Computed values

HISS predicts that MgN2V [No. 166] has a largest atomic spin magnetic moment of 0.908 μ_B.
rVV10 gives a sheet of NiV2F12 [P-1] (1 layer) a largest atomic spin magnetic moment of 1.683 μ_B.
optB88-vdW gives AgBrCl3Cu [No. 1] (remark: doubtful: it includes the strain energy of another functional's geometry) an E_mix (ref. Ag2BrCl3 and Cu2BrCl3, both Pm) of -0.558 meV atom⁻¹.
vdW-DF3-opt2 gives AlBiPt2Zr2 [No. 122] (remark: doubtful: it includes the strain energy of another functional's geometry) a formation energy of -0.9 eV per atom.